Calculated properties

LaCoO2S (Pmm2)
functional: GGA-PBE
formation energy: -1.77 eV atom⁻¹

Cd2Zn2S3Se (#156)
functional: PET-OMat-S (machine-learned potential)
volume per atom: 24.0 Å3/atom

K5NaS3 (P-62m)
functional: GGA-PBE
formation energy: -0.89 eV atom⁻¹

Ti3VCN3 (Amm2)
functional: MACE-MPA-0 (machine-learned potential)
remark: without LO-TO splitting
highest Γ-point phonon frequency: 637 cm⁻¹